r2SCAN+rVV10 run on porous low-k organosilicate glass (SiCOH) with two methyl groups per three Si atoms (simulated as Si27C18O45H54), reaction Si-O + NH3 → Si-NH2 + H-O of one molecule with one Si-O bond, at one 1.64 Å bond picked for a low transition state, with the attacked Si bonded to 3 O and 1 C, and the leaving O to 2 Si at an angle of 128° to the bond, with the molecule beside it, before it reacts (remark: the glass is a bond-switching model) finished: Bader charge of the attacked Si = 3.14 e, Bader charge of the leaving O = -1.64 e, Bader charge of the molecule's N = -1.20 e, Bader charge of the transferred H = 0.40 e
r2SCAN+rVV10 run on amorphous Si36N22C28H54 (SiCN:H, [H] = 39 at.%), reaction Si-N + H2 → Si-H + H-N of one molecule with one Si-N bond, at one 1.75 Å bond picked for a low transition state, with the attacked Si bonded to 2 N and 2 C, and the leaving N to 1 H and 2 Si at angles of 108° and 115° to the bond, before the molecule comes (remark: the glass is a bond-switching model) finished: Bader charge of the attacked Si = 2.88 e, Bader charge of the leaving N = -1.98 e